Calculated properties

At the MS-PBEl level, V2CoPd (P4/mmm, tetragonal) shows a D(E) averaged from about 0.2 eV below to about 0.2 eV above EF of 0.971 states/eV per atom and a mean carrier speed at the Fermi energy of 3.502 10⁵ m/s.
At the DFT (LDA) level, the (010) surface of Zr2CoNi (P21/m) (8.0 Å film) shows a D(E) averaged from about 0.2 eV below to about 0.2 eV above EF of 0.879 states/eV per atom.
At the HISS level, the (100) YNi2Zn4 surface (I4/mmm, tetragonal) (film 9.5 angstroms in thickness) shows a D(E) averaged from about 0.2 eV below to about 0.2 eV above EF of 0.346 states/eV per atom.
At the DFT (LDA) level, the (110) RhCu surface (I41/amd, tetragonal) (film 11.7 angstroms in thickness) shows a D(E) averaged from about 0.2 eV below to about 0.2 eV above EF of 1.371 states/eV per atom.
At the hybrid DFT (HSE06) level, TaNb2W3 (P4/mmm) shows a D(E) averaged from about 0.2 eV below to about 0.2 eV above EF of 0.626 states/eV per atom.
According to HSE12s, the (101) surface of CoPd4Al5 (P4/mmm) (8.7 Å film) has a D(E) averaged from about 0.2 eV below to about 0.2 eV above EF of 0.346 states/eV per atom, a spin polarisation near the Fermi level of -4.23 % and a maximum local spin moment of 1.693 μ_B.
At the DFT (r2SCAN) level, the (100) Fe2TlS2 surface (I4/mmm, tetragonal) (film 7.3 angstroms in thickness) shows a D(E) averaged from about 0.2 eV below to about 0.2 eV above EF of 0.584 states/eV per atom.
At the DFT (PBEsol) level, the (11-20) CaLa2Ir surface (R-3m, rhombohedral) (film 8.3 angstroms in thickness) shows a D(E) averaged from about 0.2 eV below to about 0.2 eV above EF of 1.153 states/eV per atom.
According to hybrid DFT (HSE06), the (010) Mn2TiS4 surface (C2/m, monoclinic) (film 8.2 angstroms in thickness) has a D(E) averaged from about 0.2 eV below to about 0.2 eV above EF of 0.148 states/eV per atom and a spin polarisation near the Fermi level of 98.70 %.
According to MS-B86bl, the (110) NbV5W4 surface (P4/mmm, tetragonal) (film 8.6 angstroms in thickness) has a D(E) averaged from about 0.2 eV below to about 0.2 eV above EF of 1.004 states/eV per atom.
According to optB88-vdW, a thin (101)-oriented layer of MgTi2Ir2 (around 11 Å in thickness, indices relative to the ordered structure's axes) has a D(E) averaged from about 0.2 eV below to about 0.2 eV above EF of 0.752 states/eV per atom.
At the SG4 level, a thin (110)-oriented layer of MgRuGa (around 14 angstroms thick, outermost gallium swapped out for aluminum) shows a D(E) averaged from about 0.2 eV below to about 0.2 eV above EF of 0.552 states/eV per atom.
According to hybrid DFT (HSE06), the (100) Sc5Fe surface (C2/m, monoclinic) (film 20.4 angstroms in thickness) has a D(E) averaged from about 0.2 eV below to about 0.2 eV above EF of 0.716 states/eV per atom.
According to DFT (r2SCAN), the (110) Pt3Ag2 surface (I4/mmm, tetragonal) (film 3.9 angstroms in thickness) (remark: doubtful) has a D(E) averaged from about 0.2 eV below to about 0.2 eV above EF of 1.074 states/eV per atom.
At the TM level, the (10-10) CrIr2 surface (P-62m, hexagonal) (film 6.2 angstroms in thickness) shows a D(E) averaged from about 0.2 eV below to about 0.2 eV above EF of 1.245 states/eV per atom, a spin polarisation near the Fermi level of 19.68 % and a maximum local spin moment of 2.500 μ_B.
According to TM, the (100) surface of Mg2YAu2 (I4/mmm) (4.0 Å film) has a D(E) averaged from about 0.2 eV below to about 0.2 eV above EF of 0.860 states/eV per atom.
At the r2SCAN+rVV10 level, V4Fe5Al (P4/mmm, tetragonal) (remark: doubtful) shows a D(E) averaged from about 0.2 eV below to about 0.2 eV above EF of 0.611 states/eV per atom, a spin polarisation near the Fermi level of 41.95 % and a maximum local spin moment of 2.268 μ_B.
According to DFT (PBEsol), the (10-10) Hf6CuTe2 surface (P-62m, hexagonal) (film 19.5 angstroms in thickness) has a D(E) averaged from about 0.2 eV below to about 0.2 eV above EF of 0.874 states/eV per atom.
According to BLYP, TiNb2Mo (F-43m) has a D(E) averaged from about 0.2 eV below to about 0.2 eV above EF of 1.531 states/eV per atom and a mean carrier speed at the Fermi energy of 4.352 10⁵ m/s.
At the DFT (r2SCAN) level, the (111) nickel digermanide surface (Fm-3m, cubic) (film 13.1 angstroms in thickness) shows a D(E) averaged from about 0.2 eV below to about 0.2 eV above EF of 0.425 states/eV per atom.
At the vdW-DF3-opt2 level, the (001) MgCo4Ge6 surface (I-42m, tetragonal) (film 4.3 angstroms in thickness) shows a D(E) averaged from about 0.2 eV below to about 0.2 eV above EF of 0.901 states/eV per atom.
According to DFT (r2SCAN), a thin (110)-oriented layer of Ta2W (slab thickness ca. 9 Å, Miller indices {611} in the underlying cubic lattice, Mn substitution at the outermost W positions) has a D(E) averaged from about 0.2 eV below to about 0.2 eV above EF of 0.818 states/eV per atom, a spin polarisation near the Fermi level of 1.93 % and a maximum local spin moment of 3.968 μ_B.
At the HSEsol+SOC level, Sc2SbS (R-3m) shows a D(E) averaged from about 0.2 eV below to about 0.2 eV above EF of 0.374 states/eV per atom and a mean carrier speed at the Fermi energy of 5.806 10⁵ m/s.
At the hybrid DFT (HSE06) level, a two-dimensional (2D) nanosheet of Ni5SnSe2 (I4/mmm, tetragonal) (1 monolayer) shows a D(E) averaged from about 0.2 eV below to about 0.2 eV above EF of 0.403 states/eV per atom.